Computed values

| Formula | System | Theory | Remark | Log10 of the forward rate constant in s⁻¹ (200 °C) | Log10 of the forward rate constant in s⁻¹ (300 °C) | Log10 of the forward rate constant in s⁻¹ (400 °C) |
|---|---|---|---|---|---|---|
| reaction Ru(EtCp)2* → Ru(EtCp)* + (EtCp)* on Ru(0001) precovered with 10.1 H per nm² | 1.59 nm² cell | harmonic transition-state theory on optB88-vdW//rev-vdW-DF2 | the same calculation in rev-vdW-DF2 missed its lab check on clean surfaces' barriers; the search may have missed a lower arrangement of the layer; DFT didn't follow the whole path; may be too fast, as any rise to the separated fragments isn't counted | -2.2 | 0.5 | 2.4 |
| the reaction MoOI2* → MoOI* + I* on Mo(111) | - | harmonic transition-state theory on RPBE//rev-vdW-DF2 | a bond is so stretched that an adsorbate may be little more than its pieces | 12.4 | 12.4 | 12.4 |
| reaction RhCp(CO)2* → Rh(CO)2* + (Cp)* on Rh(211) | - | harmonic transition-state theory on r²SCAN+rVV10//rev-vdW-DF2 | the same calculation in rev-vdW-DF2 missed its lab check on barriers; a bond is so stretched that an adsorbate may be little more than its pieces; it probably has a faster way to split; no saddle was found on the path; the slab's lower magnetic state isn't used | 10.1 | 10.9 | 11.5 |